Simulation summary

Calculations on triclinic C7H12Cl3CuNO (P-1) with r2SCAN+rVV10 yield an electron effective mass of 23.00 m_e.
Calculations on K2C2O4 (Pbam) with r2SCAN shifted to the HSE06 gap yield a direct-transition absorption onset at α = 1 × 10⁴ cm⁻¹ of 6.35 eV, a computed energy difference ΔE (absorption onset minus band gap) of 1.91 eV, a direct-transition absorption onset at α = 10 × 10⁴ cm⁻¹ of 6.52 eV, an absorption coefficient at 589 nm from direct transitions of 0.00 per μm and an ideal PCE at 0.5 μm absorber thickness (direct transitions only) of 0.0 %.
Calculations on the 237Np Mössbauer spectrum of NpNbO4 (C2/c) with r2SCAN meta-GGA yield an isomeric shift of Np referred to NpAl2 of 28 mm/s.
With r2SCAN meta-GGA, we obtain for hexagonal Nb2AuGa3 (P63/mmc) a real dielectric function ε1(633 nm) of 11 and an Im(ε) at 633 nm of 25.
Calculations on rhombohedral Tl2NpW3O12 (R-3m) with r2SCAN+U yield a Tl 6s PDOS per atom integrated over occupied states of 1.9, a normalized first moment of the occupied Tl 6s projected density of states about the VBM of -3.78 eV, a Tl 6p PDOS per atom integrated over occupied states of 0.4, a normalized first moment of the occupied Tl 6p projected density of states about the VBM of -3.24 eV, a Np 6d PDOS per atom integrated over occupied states of 1.4 and a normalized first moment of the occupied Np 6d projected density of states about the VBM of -3.95 eV.
Calculations on monoclinic K3Pr2ErTe6 (C2/m) with r2SCAN+rVV10 yield an electron effective mass of 0.50 m_e.
Calculations on tetragonal CaAc2InN (P4/mmm) with r2SCAN+rVV10 yield a reflectance at 450 nm of 44 %, a reflectance at 550 nm of 45 %, a reflectance at 633 nm of 46 % and a reflectance at 650 nm of 46 %.
Calculations on hexagonal HfV4S8 (P63/mmc) with r2SCAN meta-GGA yield a compression modulus of 68 GPa.
Calculations on orthorhombic Ba4InGe3 (Pmm2) with r2SCAN meta-GGA yield a density of states at the Fermi energy of 0.35 per eV per atom.
Calculations on tetragonal Hf2Ni9Al (P4/mmm) with r2SCAN meta-GGA yield a saturation magnetisation μ_0M_s of 0.041 T and a spin polarisation at the Fermi level of -76 %.
With r2SCAN+rVV10, we obtain for tetragonal BaCuAs (I41md) a ⟨V_Bader⟩(Ba) of 26.1 Å³, a ⟨V_Bader⟩(Cu) of 18.4 Å³ and a ⟨V_Bader⟩(As) of 28.9 Å³.
With r2SCAN meta-GGA, we obtain for Sc2Ru3Zn (R-3m) a ħω_p of 4.17 eV, a vF,rms of 4.26 ×10⁵ m/s, a ρ0λ product of 12.8 ×10⁻¹⁶ Ω m², a lowest free-carrier plasma energy of 3.94 eV, a largest principal plasma frequency of 4.29 eV and a ρ0λ along the best axis of 11.9 ×10⁻¹⁶ Ω m².
Calculations on Ra2GdMoO6 (I4/mmm) with r2SCAN+U shifted to the HSE06 gap yield a refractive index for 589 nm light polarised normal to the c axis of 2.30 and a real part of the refractive index for E ∥ c at 589 nm of 2.35.
With r2SCAN+rVV10, we obtain for C8H9N3O3 (P21) a computed minimum direct band gap of 1.60 eV.
With r2SCAN meta-GGA, we obtain for orthorhombic Sc2PtCuAl4 (Amm2) a 3d-projected local density of states at the Fermi level per eV per scandium atom of 0.58, a 5d-projected local density of states at the Fermi level per eV per platinum atom of 0.098, a 3d-projected local density of states at the Fermi level per eV per copper atom of 0.062 and a 3p-projected local density of states at the Fermi level per eV per aluminum atom of 0.17.
With r2SCAN+U, we obtain for cubic CaCu3Co4O12 (Im-3) a d ln M/d ln V of 7.84 and a bulk modulus of elasticity of 213 GPa.